{"formula": "CuInSn", "sg": "F4̄3m", "case": "(110) slab, film thickness 17.8 Å", "xc": "LDA", "remark": "doubtful: it includes the strain energy of another functional's geometry", "surface energy [J/m2]": 0.78}